Simulation summary

gas-phase reaction TiF4(OMe2) → TiF4 + Me2O | a collision-limit estimate on ωB97M-V//PBE0-D3(BJ) (remark: not checked against measurements) | log10 k_∞ (s⁻¹), upper bound, 200 °C: 10.7 | log10 k_∞ (s⁻¹), upper bound, 300 °C: 11.8 | log10 k_∞ (s⁻¹), upper bound, 400 °C: 12.6
the reaction ZnCl* → Zn* + Cl* on Mo(110) | harmonic transition-state theory on r²SCAN+rVV10//rev-vdW-DF2 (remark: the same calculation in rev-vdW-DF2 missed its lab check on barriers) | log10 of the forward rate coefficient in s⁻¹ at 200 °C: 11.3 | log10 of the forward rate coefficient in s⁻¹ at 300 °C: 11.5 | log10 of the forward rate coefficient in s⁻¹ at 400 °C: 11.7 | log10 of the reverse reaction rate per site in s⁻¹ at unit coverages and 300 °C: 6.4
oxygen vacancy (V_O) close to the interface between amorphous Al2O3 and amorphous InGaZn4O7, interface 1, depth 0.7 Å into a-Al2O3, CN(Al) = 2, CN(Zn) = 1 | HISS (remark: one site in one model; includes a wider rearrangement of the stack; not converged with the cell's size; a lower structure may be missing; the same calculation in HSE06 missed its lab check) | disproportionation energy U_eff for 2 D^q → D^(q+1) + D^(q−1), q = +1: -1.49 eV
NH2/NH-terminated amorphous Si3N4 (4.3 NH2/nm², 4.3 NH/nm²), reaction [C2H4S2]H* + MoO2Cl2 → [C2H4S2]MoO2Cl* + HCl at a full inhibitor layer of 1,2-ethanedithiol (bound by ethanedithiol + NH2* → C2H5S2* + NH3; 3.4 per nm²), less one molecule per cell,, supercell area of 1.16 nm² | rev-vdW-DF2//r²SCAN+rVV10 (remark: not checked against measurements; its edge-sharing tetrahedra may be unusually reactive; one patch of a glass that a learned potential made; the reference layer relaxed to a lower form; the slab has a lower form) | apparent barrier (transition state vs. separated reactants): 0.19 eV | activation barrier from the adsorbed state: 0.87 eV | ΔE, separated reactants → adsorbed products: -0.09 eV | ΔE_rxn (separated reactants → separated products): 0.05 eV
single Mo adatom at an A step (with a square microfacet) of Ir(111) | RPBE | energy at the lower step edge relative to the terrace: -1.310 eV
an adlayer of tmeda on Ni(111), 0.85 nm² cell, tmeda: tetramethylethylenediamine | optB88-vdW//rev-vdW-DF2 (remark: not checked against measurements) | integral adsorption energy per adsorbate at 1.2 nm⁻² (negative if bound): -1.74 eV | integral adsorption energy per adsorbate at 2.4 nm⁻² (negative if bound): -1.29 eV
monoclinic zirconium dioxide, complex of H at an interstitial site and an O vacancy (H_i–V_O), charge -2, spin 1/2, on the O site with 4 Zr at a mean 2.21 Å, about C1 symmetry, nucleus: O with 4 Zr at 2.10 to 2.31 Å and 1 H at 2.27 Å, 4.05 Å from the atom with the most spin | hybrid DFT (HSE06) | ¹⁷O HFC principal value A_ii (lowest in magnitude): -0.22 MHz | principal component of A(¹⁷O) with the second-largest magnitude: -0.42 MHz | ¹⁷O principal hyperfine coupling constant (largest in magnitude): -7.33 MHz | core contribution to the ¹⁷O Fermi contact term: 0.92 MHz
TaCl4 adsorbed on Al-terminated Al3Ta(110) | rev-vdW-DF2 (remark: the program warned about an electronic state) | ΔZPVE on adsorption: 0.02 eV | Bader net charge Q_ads: -1.80 e | work function change upon adsorption at one adsorbate per 1.4 nm²: 0.31 eV | maximum harmonic vibrational wavenumber of the adsorbate: 282 cm⁻¹
dimer-reconstructed Si(100)-(2×1) surface with each dimer atom capped by one F, etch step (*Si)2(*SiF)SiF + HF(g) → (*Si)(*SiF)SiF2 + *SiH (HF breaking the Si-Si back bond), cell area 1.18 nm² | transition-state theory on ωB97M-V//r²SCAN+rVV10 with a CCSD(T) cluster correction (remark: r2SCAN+rVV10 missed its lab check on barriers) | log10 of the rate per empty site in s⁻¹ for gas-phase reactant at 1 Torr crossing the barrier at 25 °C: -21.2 | log10 of the rate per empty site in s⁻¹ for gas-phase reactant at 1 Torr crossing the barrier at 250 °C: -10.8 | log10 of the rate per empty site in s⁻¹ for gas-phase reactant at 1 Torr crossing the barrier at 600 °C: -5.2 | log10 of the rate constant (s⁻¹) from the adsorbed state at 25 °C: -17.3 | log10 of the rate constant (s⁻¹) from the adsorbed state at 250 °C: -4.7 | log10 of the rate constant (s⁻¹) from the adsorbed state at 600 °C: 2.1
ferroelectric LiTaO3 (R3c), Mo on Ta's site | r²SCAN with HSE06 band edges (remark: a further charge may be stable) | highest stable charge state: 1 e | minimum stable charge q_min: -2 e
the aqueous oxidation of the Ge-Ge bond of GeHF2-GeH3 (a cluster model of germanium) by peracetic acid, 3 further explicit waters, etchant at 1 mol/L, multistep oxidation | ωB97M-V/SMD//B3LYP-D4 (remark: this method missed its lab check; in ωB97M-V/SMD it lies below a neighboring minimum, so is no barrier from that side) | relative Gibbs energy of TS1 (Ge-O bond forming and H transfer, 25 °C, separated reactants taken as zero): 31.5 kJ mol⁻¹
tetragonal zirconium dihydride, at the r2SCAN equilibrium geometry | r²SCAN + spin-orbit coupling + Boltzmann transport with a constant mean free path (remark: not checked against measurements) | orbital MR (B ⊥ I, Bλ = 100 T nm, three-axis average): 1.5 % | orbital MR (B ⊥ I, Bλ = 1000 T nm, three-axis average): 72 % | longitudinal orbital magnetoresistance Δρ/ρ at Bℓ = 100 T nm, averaged over three axes: 0.75 % | longitudinal orbital magnetoresistance Δρ/ρ at Bℓ = 1000 T nm, averaged over three axes: 24 %
bare (0001) face of ruthenium, reaction [C4H9S]* + TiCl4 → Cl* + [C4H9S]TiCl3 at a full inhibitor layer of butanethiol (bound by BuSH → C4H9S* + ½ H2; 5.7 per nm²), less one molecule per cell,, supercell area of 1.57 nm² | r²SCAN+rVV10 (remark: not checked against measurements; from a constrained structure, not a true saddle; the products lie above the transition state; the top may be a constrained point on the way into the layer) | apparent barrier (transition state vs. separated reactants): -0.33 eV
HfO2(001) (monoclinic, clean surface), ordered monolayer of the phosphonic acid C12H27O3P (R-PO(OH)2 → RPO3H* + H*, R = dodecyl, H* on a surface anion) | BEEF-vdW on rev-vdW-DF2 geometries (remark: not checked against measurements; a small difference, which magnifies errors; at one density or more, includes a rearrangement of the surface; at one density or more, protons moved, so the layer isn't quite the equation's product) | grafting energy per additional molecule between grafting densities of 2.53 and 3.79 nm⁻² (negative = favourable): -2.8 eV
the gas-phase dissociation YCl2(OEt) → YCl(OEt) + Cl | r²SCAN-D4//ωB97X-D3(BJ) (remark: not checked against measurements) | bond strength (BDE, 0 K): 5.28 eV
adsorbate-free Al (111) facet, O atom (bonded to 3 Al of the surface) of adsorbed atomic O, coverage 0.91 × 10¹⁴ cm⁻² | r²SCAN+rVV10 | adsorbate–substrate bond distance d(O–Al): 1.84 Å | height above the topmost non-hydrogen atom of the adsorbate-free surface: 0.8 Å